Computed values

Si$_{0.5}$Ge$_{0.5}$(100)(2×1) with one H at each end of every dimer, after taking up 1.6 × 10¹⁴ HCl/cm², recoil ejection of GeH2 from the surface, kick along the outward normal to the group GeH2 as a whole, which has 1 Ge-Ge and 1 Ge-Si bonds to the surface and whose Ge lies 1.82 Å below the highest atom, 1.22 nm² cell at 0 K, one trajectory after a recoil of 5.786 eV by r2SCAN molecular dynamics => rise in potential energy 13.99 fs into the simulation 0.78 eV, rise in potential energy 29.39 fs into the simulation 2.09 eV, rise in potential energy 49.17 fs into the simulation 3.38 eV, rise in potential energy 76.61 fs into the simulation 4.17 eV, rise in potential energy 117.66 fs into the simulation 4.76 eV, rise in potential energy 166.52 fs into the simulation 4.53 eV
Cl/Si(100)-(2×1) (two Cl per dimer, one on each atom), recoil ejection of Cl from the surface, kick 25° from the outward normal at a random open azimuth to the Cl atom, which has 1 Cl-Si bond to the surface and is outermost, 1.18 nm² cell at 0 K, one trajectory after a recoil of 5.119 eV by r2SCAN molecular dynamics => rise in potential energy 12.07 fs into the simulation 1.25 eV, rise in potential energy 25.04 fs into the simulation 2.45 eV, rise in potential energy 44.82 fs into the simulation 3.62 eV, rise in potential energy 67.36 fs into the simulation 4.13 eV, rise in potential energy 95.19 fs into the simulation 4.23 eV
clean (100)-oriented tungsten surface, one impact of a neutral 25 eV He atom, projectile launched perpendicular to the surface, aimed to miss top-layer tungsten by 1.08 Å and tungsten 1.5 Å deep by 1.44 Å, 0 K substrate, depths taken from the highest host atom, negative above it by r2SCAN molecular dynamics (remark: one trajectory, not a mean) => rise in potential energy 39.8 fs into the simulation 1.19 eV, rise in potential energy 81.1 fs into the simulation 3.24 eV
fluorinated monoclinic HfO2(001), with 7.6 bridging F per nm², recoil ejection of F from the surface, outermost surface F, 2-fold coordinated to Hf, one run after a 8.735 eV kick straight out along the normal, lateral cell area 1.06 nm², 0 K by r2SCAN molecular dynamics (remark: the fragment may still share charge with the slab where its flight was stopped) => rise in potential energy 55.83 fs into the simulation 6.32 eV
bare Cu(111), one impact of a neutral 25 eV H atom, incident along the normal, on a line that passes 0.71 Å from Cu at the top and 1.90 Å from Cu at the top, slab at 0 K, depths below the host's highest atom, negative above it by r2SCAN molecular dynamics (remark: the total energy wasn't well conserved; one trajectory, not a mean; leaves out the loss to the electrons, which may be larger) => rise in potential energy 5.7 fs into the simulation -0.90 eV, rise in potential energy 6.6 fs into the simulation -0.48 eV, rise in potential energy 12 fs into the simulation -0.85 eV, rise in potential energy 16.8 fs into the simulation 5.61 eV, rise in potential energy 21.7 fs into the simulation 4.63 eV, rise in potential energy 23.5 fs into the simulation 10.07 eV
clean (111)-oriented platinum surface, one impact of a neutral 6.8 eV Xe atom, incident at 30° from the normal, on a line that passes 0.39 Å from Pt at the top and 0.99 Å from Pt 2.3 Å below the top, slab at 0 K, depths below the host's highest atom, negative above it by r2SCAN molecular dynamics (remark: one trajectory, not a mean) => rise in potential energy 1.3 fs into the simulation -0.06 eV, rise in potential energy 24 fs into the simulation -0.11 eV, rise in potential energy 44.4 fs into the simulation -0.08 eV, rise in potential energy 65 fs into the simulation 0.28 eV, rise in potential energy 87 fs into the simulation 2.44 eV, rise in potential energy 97.5 fs into the simulation 4.29 eV
fluorinated α-Al2O3(0001), with 15.3 bridging F per nm², recoil ejection of F from the surface, outermost surface F, 2-fold coordinated to Al, one run after a 9.357 eV kick straight out along the normal, lateral cell area 1.37 nm², 0 K by r2SCAN molecular dynamics => rise in potential energy 63.84 fs into the simulation 7.74 eV
bare Mo(110), one impact of a neutral 25 eV Ar atom, incident along the normal, aimed at a point 0.1 Å from the middle of the widest gap between the top atoms, on a line that passes 1.56 Å from Mo at the top and 1.72 Å from Mo at the top, slab at 0 K, depths below the host's highest atom, negative above it by r2SCAN molecular dynamics (remark: one trajectory, not a mean) => rise in potential energy 1.2 fs into the simulation -0.03 eV, rise in potential energy 7.1 fs into the simulation 0.04 eV, rise in potential energy 13 fs into the simulation 0.40 eV, rise in potential energy 19 fs into the simulation 1.58 eV, rise in potential energy 25.3 fs into the simulation 5.35 eV, rise in potential energy 32.8 fs into the simulation 13.84 eV
bare Al(111), recoil ejection of Al from the surface, kick along the outward normal to the Al atom, which has 9 Al-Al bonds to the surface and is outermost, 0.83 nm² cell at 0 K, one trajectory after a recoil of 4.55 eV by r2SCAN molecular dynamics => rise in potential energy 81.32 fs into the simulation 3.38 eV, rise in potential energy 102.86 fs into the simulation 3.82 eV
graphite (0001) substrate, one impact of a neutral 5 eV Ar atom, polar angle of incidence 60°, impact parameters of 1.74 Å and 1.03 Å with respect to two first-layer C atoms, surface temperature 0 K, depth counted downward from the top host atom by r2SCAN molecular dynamics (remark: the total energy wasn't well conserved; one trajectory, not a mean) => rise in potential energy 88.4 fs into the simulation 0.91 eV, rise in potential energy 119.6 fs into the simulation 0.62 eV, rise in potential energy 135.2 fs into the simulation 0.68 eV, rise in potential energy 150.7 fs into the simulation 0.64 eV, rise in potential energy 181.9 fs into the simulation 0.33 eV, rise in potential energy 223.5 fs into the simulation 0.15 eV
a-SiO$_{2}$ surface model carrying 1.4 free OH per square nanometre, one impact of a neutral 15 eV Ar atom, incident along the normal, aimed at a point 0.1 Å from the middle of the widest gap between the top atoms, on a line that passes 0.78 Å from O 3.4 Å below the top and 1.48 Å from Si 3.7 Å below the top, slab at 0 K, depths below the host's highest atom, negative above it by r2SCAN molecular dynamics (remark: the total energy wasn't well conserved; one trajectory, not a mean; a learned potential made the glass) => rise in potential energy 68.8 fs into the simulation 9.03 eV, rise in potential energy 125.8 fs into the simulation 7.51 eV, rise in potential energy 166.3 fs into the simulation 6.15 eV, rise in potential energy 208.3 fs into the simulation 5.47 eV, rise in potential energy 250.3 fs into the simulation 4.55 eV, rise in potential energy 290.8 fs into the simulation 4.77 eV
bare GaAs(110), recoil ejection of As from the surface, kick along the outward normal to the As atom, which has 3 As-Ga bonds to the surface and is outermost, 1.35 nm² cell at 0 K, one trajectory after a recoil of 7.916 eV by r2SCAN molecular dynamics => rise in potential energy 13.18 fs into the simulation 0.92 eV, rise in potential energy 24.25 fs into the simulation 2.26 eV, rise in potential energy 39.73 fs into the simulation 3.76 eV, rise in potential energy 58.73 fs into the simulation 4.74 eV, rise in potential energy 81.86 fs into the simulation 5.37 eV, rise in potential energy 109.38 fs into the simulation 5.82 eV
one-layer-thick 2D MoS$_{2}$, one impact of a neutral 75 eV Ar atom, impact along the surface normal, target point offset 0.1 Å from the center of the largest top-layer opening, initial lateral distances 1.73 and 1.87 Å to top S atoms, substrate temperature 0 K, depths referenced to the highest host atom, positive inward by r2SCAN molecular dynamics (remark: one trajectory, not a mean) => rise in potential energy 0.7 fs into the simulation -0.02 eV, rise in potential energy 4.1 fs into the simulation 0.15 eV, rise in potential energy 7.5 fs into the simulation 1.21 eV, rise in potential energy 11 fs into the simulation 5.08 eV, rise in potential energy 14.6 fs into the simulation 13.07 eV, rise in potential energy 18.5 fs into the simulation 19.31 eV
Si$_{3}$N$_{4}$ (amorphous, rearranged, with NH$_{2}$ and NH), one impact of a neutral 15 eV Ar atom, θ = 0° from the surface normal, impact parameter b = 1.12 Å (N, depth 4.2 Å) and 0.41 Å (Si, depth 5.2 Å), T$_{slab}$ = 0 K, depth = 0 at the topmost host atom, negative above by r2SCAN molecular dynamics (remark: the total energy wasn't well conserved; one trajectory, not a mean; a learned potential made the glass) => rise in potential energy 286.3 fs into the simulation 3.38 eV